DFT results

hybrid DFT (HSE06) gives F on O's site next to Nb on Ti's site in rutile TiO2 (P42/mnm) (remark: sensitive to the host's soft mode) a net spin moment (charge +2) of 0 μB, a net spin moment (charge +1) of 1 μB and a net spin moment (charge 0) of 2 μB. r²SCAN+rVV10 with HSE06 band edges gives an O dopant on a Sb site (O$_{Sb}$) in ordered In$_{0.75}$Al$_{0.25}$Sb (I-42m, No. 121) (in the growth that favours it most) a formation energy with Fermi level at valence band top (charge +1) of 3.52 eV, a formation energy with Fermi level at valence band top (charge 0) of 4.11 eV, a formation energy with Fermi level at valence band top (charge -1) of 4.16 eV, a formation energy with Fermi level at valence band top (charge -2) of 5.35 eV and a formation energy with Fermi level at valence band top (charge -3) of 6.72 eV. r²SCAN with HSE06 band edges gives interstitial S in monoclinic NaSbS2 (C2/c) (in the growth that favours it most) (remark: further charges may be stable) a formation energy with Fermi level at valence band top (charge 0) of 0.95 eV, a formation energy with Fermi level at valence band top (charge -1) of 2.61 eV and a formation energy with Fermi level at valence band top (charge -2) of 3.12 eV. DFT (r2SCAN) gives a random alloy of Zr2.25Rh0.75N4 (Pnma) a volume of 11.9 Å³ per atom. DFT (r2SCAN) predicts that the (110) surface of Ho3GaO6 (Cmc21) (ending in O over Ho) (remark: 4f levels left out) has an empty surface states below conduction bottom of 0.31 eV and a tensile surface stress averaged over directions of 0.2 N/m. DFT (r2SCAN) gives a (0001)-oriented surface of ErPdSn (P-62m, No. 189) (top layer Pd$_2$Sn$_3$, then Er$_3$Pd and, on the other side, top layer Er$_3$Pd, then Pd$_2$Sn$_3$) a mean surface energy of 1.45 J/m² and a mean tensile surface stress averaged over directions of 0.6 N/m. hybrid DFT (HSE06) predicts that a (11-2)-oriented surface of SbSe$_2$ (C2/m, No. 12) (top layer SbSe$_2$, then SbSe$_2$, from the bulk band edges) has an electron affinity of 4.27 eV. DFT (r2SCAN) predicts that a (100)-oriented surface of ordered Sr$_{0.5}$Ca$_{0.5}$GaN (P4mm, No. 99) (top layer a half-occupied layer of SrGaN, then CaGaN) has an outer atoms move out from slab middle (Sr) of 0.00 Å, an outer atoms move out from slab middle (Ga) of -0.25 Å and an outer atoms move out from slab middle (N) of -0.45 Å. DFT (r2SCAN) gives a (111)-oriented surface of RuSeS (P2$_1$3, No. 198) (top layer 3 Se, then S) a work function of 5.62 eV. DFT (r2SCAN) predicts that a (0001)-oriented surface of ordered SnTa$_{0.5}$Nb$_{0.5}$S$_2$ (P-6m2, No. 187) (top layer S, then Ta and, on the other side, top layer Sn, then S) has a mean surface energy of 0.37 J/m² and a mean tensile surface stress averaged over directions of -0.6 N/m. r²SCAN+rVV10 gives a (010)-oriented surface of AgInTeS (Cc, No. 9) (top layer Ag, then InTeS) a surface energy of 0.44 J/m². r²SCAN+rVV10 with HSE06 band edges gives a N dopant on a Se site (N$_{Se}$) in CsCdAsSe$_3$ (P2$_1$/c, No. 14) (site 4e at 0.34 0.65 0.63) a unpaired electrons (charge +1) of 0.00, a unpaired electrons (charge 0) of 1 and a unpaired electrons (charge -1) of 0.00. hybrid DFT (HSE06) gives the (001) surface of Zn4O3S (I-42m) (ending in half a plane of Zn over 2 O, from the bulk band edges) an electron affinity of 3.71 eV. r²SCAN with HSE06 band edges predicts that a S vacancy (V$_{S}$) in B1 CaS (remark: further charges may be stable) has a transition level above valence band (+2/+1) of 1.57 eV, a transition level below conduction band (+2/+1) of 1.84 eV, a transition level above valence band (+1/0) of 2.79 eV and a transition level below conduction band (+1/0) of 0.62 eV. DFT (r2SCAN) gives diffusion of interstitial Ta in SrTiO$_3$ (I4/mcm, No. 140) (tetragonal, q=+5) a migration barrier (in all three dimensions) of 3.54 eV. r²SCAN+rVV10 predicts that a (001)-oriented surface of PdTe$_5$ (P2/m, No. 10) (top layer a half-occupied layer of Te, then Te and Te) has a work function of 4.58 eV.